We ran DFT-HSE06 on the (010) facet of YScTe3 (space group P21/m, No. 11) (4.2 Å film) and found that its calculated minimum direct band gap is 2.146 eV.

We ran DFT-PBEsol on the point defect Zn_Ni (site 1 of 2) in Pt5Ni3 (space group P4/mmm, No. 123) (16.7% Zn) (remark: doubtful) and found that its net magnetic moment of the simulation cell (spin only) is 5.751 μB.

When Pb4Cd2O4BrCl3 (space group P1, No. 1) is calculated with r2SCAN+rVV10, the cell volume per atom is 21.8 Å³/atom.

When the point defect Ir_Pt in Rh2PtNi (space group P4/mmm, No. 123) (1 in 8) is calculated with DFT-PBEsol, the ΔE_sub is 0.17 eV.

We ran DFT-PBEsol on the (11-20) facet of LaHfAu2Ga2 (space group P-6m2, No. 187) (6.7 Å film) and found that its work function Φ is 4.06 eV.

We ran DFT-r2SCAN on La4PdPt7Ag2Ga6 (space group I-42m, No. 121) and found that its density of states N(E) averaged over approximately EF ± 0.4 eV is 0.502 states/eV per atom.

We ran DFT-r2SCAN on Co5Sb4 (space group I4/m) and found that its density of states N(E) averaged over approximately EF ± 0.4 eV is 0.746 states/eV per atom, its spin polarisation near the Fermi level is -39.11 % and its max. atomic spin moment ms is 1.765 μB.

When the (11-20) surface of α-MoB2 (space group P6/mmm) (4.5 Å film) is calculated with r2SCAN+rVV10 (remark: doubtful: it includes the strain energy of another functional's geometry), the γ_surf is 2.63 J/m².

We ran DFT-PBEsol on the point defect Mo_Cr in Cr2Hf2C3 (space group P-1, No. 2) (1 in 10) and found that its ΔE_sub is 0.19 eV.

When the point defect Sb_Te (5-fold site) in beta-TeI (1 in 12) is calculated with rVV10, the ΔE_sub is 0.19 eV.

We ran DFT-PBEsol on Ca3PdAl3Ge2 (space group P31m, No. 157) and found that its density of states N(E) averaged over approximately EF ± 0.4 eV is 0.381 states/eV per atom.

We ran DFT-HSE06 on the (110) facet of CsPSSe2 (space group Immm, No. 71) (11.4 Å film) and found that its γ_surf is 0.05 J/m².